* SiMe3Cl adsorbed on aminated monoclinic HfO2(001), with 3.8 bridging NH2 and 3.8 bridging OH per nm², adsorbed as the whole molecule, 0.95 per square nanometre: rev-vdW-DF2//r2SCAN+rVV10 (remark: not checked against measurements; the surface is metastable, as it has a lower form; at best metastable, as a reacted form is lower in r2SCAN+rVV10) adsorption energy (negative if bound) -0.43 eV
* O adatom on β-Si₃N₄(101̄0) bearing 4.5 NH₂ and 4.5 NH groups per nm², surface concentration 0.76E14 cm-2: HSE06-D3//r2SCAN+rVV10 (remark: not checked against measurements; at best metastable, as a reacted form is lower in r2SCAN+rVV10; a bond of the surface opens) adsorption energy (negative if bound) -2.61 eV, adsorption energy (against half a free O2 molecule) 0.10 eV
* CH₂NH on the mixed aluminum/iridium-terminated IrAl (110) surface: RPBE//rev-vdW-DF2 (remark: the same calculation in rev-vdW-DF2 missed its lab check) adsorption energy (negative if bound) -0.83 eV, formation energy (against CH4(g), NH3(g) and H2(g)) 1.63 eV
* CH₃F adsorbed on the Al-terminated Al₃Ta(110) surface: r2SCAN+rVV10//rev-vdW-DF2 (remark: the same calculation in rev-vdW-DF2 missed its lab check) adsorption energy (negative if bound) -0.33 eV, formation energy (against CH4(g), HF(g) and H2(g)) 0.88 eV